First-principles data

Task: estimate the LDA result for a tellurium-on-sulfur substitution (Te_S) (site 3 of 5) in ordered Mg₀.₁₂₅Zn₀.₈₇₅S₀.₆₂₅Se₀.₃₇₅ (space group Cm, #8) (1 out of 10) (remark: doubtful: it includes the strain energy of another functional's geometry).
Answer: substitutional energy 1.3 eV

Q: What does HISS give for Hf₂TiS₅Se (space group Cm, #8)?
A: The calculated smallest direct gap is 1.643 eV and the mh* (harmonic average over directions) is 0.327 m_e.

Q: What does r2SCAN+rVV10 give for V substituting for Cr (next to 5 Cr and 7 Ga) in Cr3Ga4 (space group C2/m) (1 in 18)?
A: The N(E) within ~0.4 eV of EF is 0.635 states/eV per atom.

Task: estimate the r2SCAN result for the (100) surface of TaNb6Mo2 (space group C2/m) (9.7 Å film).
Answer: N(E) within ~0.2 eV of EF 0.935 states/eV per atom

Task: estimate the PBEsol+DMFT result for HfIrCoIn (space group F4̄3m, #216).
Answer: max. long-lived d moment (PM state) 0.781 μ_B, largest instantaneous d-electron local moment 1.540 μ_B and quasiparticle mass enhancement 2.459

Task: estimate the LDA result for a neutral aluminum antisite on the arsenic site (Al_As) (site 6 of 7) in ordered Ga₀.₃₇₅Al₀.₆₂₅As₀.₈₇₅Sb₀.₁₂₅ (space group Cm, #8) (32-atom host supercell, chemical potentials taken from the elemental phases) (remark: doubtful: it includes the strain energy of another functional's geometry).
Answer: formation enthalpy 3.4 eV

Q: What does AM05 give for a neutral yttrium self-interstitial (Yᵢ) in Y₂CuSe (space group P2₁/m, #11) (32-atom supercell)?
A: The N(E) within ~0.4 eV of EF is 0.643 states/eV per atom.

Task: estimate the HSE12s result for Mn₂FePtNiPd₇ (space group Cm, #8).
Answer: calculated VBM–CBM gap 0.0 eV

Task: estimate the EV93 result for the (11-20) surface of La2RhAs2 (space group P63/mmc) (8.5 Å film).
Answer: work function 3.1 eV

Q: What does r2SCAN+SOC give for Ta substituting for Ti (site 1 of 3) in HfTi3C2As2 (space group P3m1) (1 in 12)?
A: The N(E) within ~0.4 eV of EF is 0.505 states/eV per atom.

Q: What does PBEsol+SOC give for the (001) facet of rocksalt PuSb (6.1 Å slab)?
A: The surface energy is 0.8 J m⁻².

Q: What does PBEsol give for Mg₄MnCd₃S₄Te₄ (space group Cm, #8)?
A: The largest atomic spin magnetic moment is 4.208 μ_B and the mixing enthalpy with respect to Pmc21 MgCdSTe and Pmc21 MgMnSTe is -2.375 meV/atom.